DFT results

With HSE06 with spin–orbit coupling, we obtain for the AlN/Al<sub>x</sub>Ga<sub>1−x</sub>N (x = 0.5) heterojunction, coherently strained to (10−10)-oriented AlN (remark: this method failed a lab check: barrier for holes) a valence-band edge of the first layer above that of the second layer of -0.458 eV.
With a dielectric-dependent hybrid with spin–orbit coupling, we obtain for the La<sub>x</sub>Bi<sub>1−x</sub>InO<sub>3</sub> (x = 0.5)/BaTiO<sub>3</sub> heterojunction, coherently strained to (001)-oriented KTaO<sub>3</sub> a valence-band edge of the first layer above that of the second layer of 0.804 eV, a theoretical E<sub>g</sub>(first layer) of 4.02 eV and a theoretical E<sub>g</sub>(second layer) of 3.20 eV.
With a dielectric-dependent hybrid with spin–orbit coupling, we obtain for the SrSnO<sub>3</sub>/SrHfO<sub>3</sub> heterojunction, coherently strained to (001)-oriented SrSnO<sub>3</sub> a valence-band edge of the first layer above that of the second layer of -0.148 eV, a theoretical E<sub>g</sub>(first layer) of 4.28 eV and a theoretical E<sub>g</sub>(second layer) of 6.39 eV.
Calculations on the Ca<sub>0.5</sub>Pb<sub>0.5</sub>Zr<sub>0.5</sub>Hf<sub>0.5</sub>O<sub>3</sub>/LaAl<sub>x</sub>Sc<sub>1−x</sub>O<sub>3</sub> (x = 0.5) heterojunction, coherently strained to (001)-oriented KTaO<sub>3</sub> with a dielectric-dependent hybrid with spin–orbit coupling yield a valence-band edge of the first layer above that of the second layer of 1.04 eV, a theoretical E<sub>g</sub>(first layer) of 4.44 eV and a theoretical E<sub>g</sub>(second layer) of 6.23 eV.